## cubic Cu (space group Fm3̄m), Se_{Cu} defect
RPBE + defect scattering theory results
residual resistivity increase per at.% of defects, dilute limit: 8.80 μΩ cm per at.%

## NiAl (space group Pm-3m), Pt on Ni's site
RPBE + defect scattering theory results
remark: not checked against measurements; spin-orbit coupling would change it
residual resistivity increase per at.% of defects, dilute limit: 0.826 μΩ cm per at.%

## tetragonal TiAl₃ (space group I4/mmm), Ti_{Al} defect, 2b sublattice of Al, Strukturbericht D0_22
PBEsol + defect scattering theory results
remark: not checked against measurements
direction-averaged residual resistivity per atomic percent in the dilute limit: 7.63 μΩ cm per at.%

## Zr4Al3 (space group P6/mmm), interstitial C
r2SCAN + defect scattering theory results
remark: not checked against measurements
direction-averaged residual resistivity per atomic percent in the dilute limit: 46.9 μΩ cm per at.%
a-axis residual resistivity per atomic percent in the dilute limit: 60.2 μΩ cm per at.%
residual resistivity increase per at.% of defects along [001], dilute limit: 20.2 μΩ cm per at.%

## hexagonal YAl₃ (space group P6₃/mmc), Cᵢ defect
PBEsol + defect scattering theory results
remark: not checked against measurements
direction-averaged residual resistivity per atomic percent in the dilute limit: 29.1 μΩ cm per at.%

## orthorhombic ScSi (space group Cmcm), Scᵢ defect
LAK + defect scattering theory results
remark: not checked against measurements; another form has nearly the same energy
direction-averaged residual resistivity per atomic percent in the dilute limit: 40.7 μΩ cm per at.%

## Al3Hf (space group I4/mmm), Cl on Al's site, the 2b Al site, D022 structure
LAK + defect scattering theory results
remark: not checked against measurements
direction-averaged residual resistivity per atomic percent in the dilute limit: 19.4 μΩ cm per at.%

## Mo3Si (space group Pm-3n), interstitial P
LAK + defect scattering theory results
remark: not checked against measurements; a host atom left its site as it relaxed
residual resistivity increase per at.% of defects, dilute limit: 22.9 μΩ cm per at.%